According to r²SCAN+rVV10 shifted to the HSE06 gap, C17H10F4N2 [P-1, no. 2] has a Abbe number of 7.4. According to r²SCAN shifted to the HSE06 gap, CsF2 [I4/mmm, no. 139] has a Abbe number of 27.